Calculated properties

Within ωB97M-V//ωB97X-D3(BJ), gaseous Mo(C4H6)⁻ (sextet, anion of: (butadiene)molybdenum) (remark: the doublet is spin-contaminated, so the true gap may differ much; a ground state's spin is unsure) is found to have a sextet-to-doublet electronic energy change of 0.13 eV.